DFT results

When the etch step Cl2(g) → Cl (on a further Si and its neighbour Si) + Cl (on the site's own Si), with the surface's Si-Si parted (the first reaction of Cl2 near the Si-Si chain bond of (*Si)(*SiF)2SiF) on F-Si(110) surface with each top Si atom singly terminated (simulation box with 1.25 nm² in-plane area) is calculated with RPBE//r²SCAN+rVV10 (remark: r2SCAN+rVV10 missed its lab check on barriers; a higher saddle may lie on the way; another bond may react more easily), the barrier height ΔE‡ above the adsorbed pre-reaction complex is 1.04 eV, the E(TS) − E(separated reactants) is 1.27 eV, the activation energy of the reverse reaction is 1.13 eV and the effective activation energy Ea,eff (greatest rise from any state to any later state) is 1.27 eV.
When the reaction O-V(C5H5)* + H2O → O-V(OH)* + CpH (co-reactant's ligand exchange; following O-H* + VCp2 → O-V(C5H5)* + CpH; the grafted V is bonded to one O and one OH of the surface) on OH-terminated α-cristobalite SiO2(101), 4.9 single SiOH/nm² (slab model with a 1.63 nm² lateral cell) is calculated with r²SCAN+rVV10 (remark: this method missed its lab check on barriers; a lower path may exist), the ΔE‡ (from the adsorbed state) is 1.14 eV, the apparent activation energy (TS relative to the separated reactants) is 0.17 eV, the barrier for the back reaction out of an intermediate is 0.90 eV and the overall activation energy, largest rise from any state to a later one, with desorption included is 1.93 eV.